Simulation summary

At the rVV10 level, a Pt substitutional on Ir (Pt_{Ir}) in CuIrS2 [P2_1/m, No. 11] (1 in every 8 substituted) (remark: doubtful: it includes the strain energy of another functional's geometry) shows a substitution energy E_sub of 0.61 eV.